MgLaAgIn (F-43m, No. 216), (110) surface plane, 5.1 Å thick film by PBEsol → DOS near E_F (about ±0.2 eV) 1.106 states/eV per atom
Sr2RhGa (R3m, No. 160) by r²SCAN → DOS near E_F (about ±0.4 eV) 0.712 states/eV per atom
FrKCl2 (R-3m, No. 166), (11-20) surface plane, 9.3 Å thick film by HLE16 → EA 1.4 eV
Mo2S2SeTe (C2/m, No. 12), two-dimensional (2D) nanosheet, thickness of 2 layers by r2SCAN+rVV10 → valence band maximum below the vacuum level 5.7 eV
Ta2NiSi2 (C2/m), (100) surface, 8.3 Å film by r2SCAN+rVV10 → DOS near E_F (about ±0.2 eV) 0.661 states/eV per atom
Ta4WTe10 (Cm), Bi substituting for Te (site 5 of 10), 1 in 30 by rVV10 → substitutional energy 1.4 eV
HfZrW2C4 (C2/m, No. 12) by PBEsol → bulk modulus B 317 GPa
Rb2YScS4, (11-20) slab, film thickness ~8 Å by PBEsol → unit cell dimension a 6.777 Å, b 15.04 Å, mean nearest-neighbour distance 2.693 Å, thickness t measured between outermost atomic centres 6.721 Å
Ni3Zn4 (P63/m, No. 176), substitutional Au impurity at the Zn site (next to 9 Ni and 3 Zn), site fraction 1/16 by PBEsol → DOS near E_F (about ±0.4 eV) 0.608 states/eV per atom
Cd3Hg3SeTe5 (P3m1, No. 156), neutral Cd vacancy (site 2 of 3), relative to the pure elements, supercell of 36 atoms by AM05 (remark: doubtful: it includes the strain energy of another functional's geometry) → formation enthalpy 2.4 eV
SrLaRh5As2 (P4/mmm, No. 123) by r²SCAN → DOS near E_F (about ±0.4 eV) 0.476 states/eV per atom
Ba2Ag2Sn (C2/c, No. 15), (010) surface plane, 6.3 Å thick film by r2SCAN+D3(BJ) → electron work function 2.4 eV
LaNb2Al4 (I4/mmm), (100) surface, 14.0 Å film by HSE06 → DOS near E_F (about ±0.2 eV) 0.486 states/eV per atom
Nb4AlC3 MAX phase by TPSS → DOS near E_F (about ±0.4 eV) 0.313 states/eV per atom
Mn2Fe3Al3 (Immm, No. 71), (010) surface plane, 3.9 Å thick film by PBEsol (remark: doubtful) → total magnetic moment per atom 0.5 μB/atom
BaMg2PtSi (I4mm), neutral Mg vacancy, 25-atom cell, from the pure elements by MACE-MPA-0 (machine-learned potential) → formation enthalpy 1.8 eV
YCo2BGe, (100) slab, approximately 7 Å thick, indexed in the unit cell of the ordered structure by HSE06 → DOS near E_F (about ±0.2 eV) 0.311 states/eV per atom
InBiS (C2/m), sheet, 2 layers by r2SCAN+D3(BJ)+SOC → calculated lowest direct bandgap 0.748 eV
Y2FeIrGa4 (Amm2, No. 38) by HSE06 (remark: not the ground state) → DOS near E_F (about ±0.4 eV) 0.367 states/eV per atom, spin polarisation of the electronic states near the Fermi level -10.69 %, highest spin moment of any atom 3.090 μB
CdZn4Se4Te (R3m) by PET-MAD-S 1.6 (machine-learned potential) → heat of formation -0.8 eV atom⁻¹
Ti4C3O (R-3m, No. 166), (11-20) surface plane, 7.6 Å thick film by HSE06 (remark: doubtful: it includes the strain energy of another functional's geometry) → γ_surf 3.2 J m-2
Ba9Ga4 (I4/m, No. 87), (110) surface plane, 9.4 Å thick film by HISS → electron work function 2.2 eV
Sr6ZnIn (C2/m, No. 12), neutral Sr vacancy (12-fold site), simulation box of 32 atoms by PBEsol (remark: doubtful: the average over energy may be far from the value at the Fermi level itself, and can even change the other way) → DOS near E_F (about ±0.4 eV) 0.971 states/eV per atom
YZnIn2 (P4/mmm, No. 123), substitutional Sc impurity at the Y site, site fraction 1/8 by SG4 (remark: doubtful: it includes the strain energy of another functional's geometry) → substitutional energy 0.3 eV